| crystal | space group | system | functional | remark | substitution energy E_sub [eV] |
|---|---|---|---|---|---|
| cubic Sn2Ir | Fm-3m | substitutional In impurity at the Sn site, sublattice concentration 1/16 | PBEsol | - | 0.18 |
| Mn2CoAl | F-43m | Cd substituting for Mn (next to 4 Co and 4 Mn), 1 in 16 | mBEEF | doubtful: it includes the strain energy of another functional's geometry | 0.98 |
| SrScPO | Pmc21 | N substituting for O, 1 in 8 | HSE06 | - | 5.19 |
| trigonal Al4GaIn3N8 | P3m1 | substitutional P impurity at the N site (site 2 of 8), sublattice concentration 1/32 | MACE-MPA-0 (machine-learned potential) | - | 1.06 |
| trigonal Nb3Ta2C2N3 | P3m1 | substitutional P impurity at the C site (next to 6 Ta), sublattice concentration 1/8 | HSE06 | - | 0.54 |
| monoclinic TaBiBa2O6 | - | substitutional Ni impurity at the Bi site, sublattice concentration 1/4 | HSE06 | - | 0.25 |
| Nb3AsSe3 | P63/m | Sn substituting for As, 1 in 4 | PBEsol | - | 1.99 |
| rhombohedral Al5In2P3As4 | R3m | substitutional Si impurity at the P site (next to 4 Al), sublattice concentration 1/9 | HSE06 | doubtful: it includes the strain energy of another functional's geometry | 2.75 |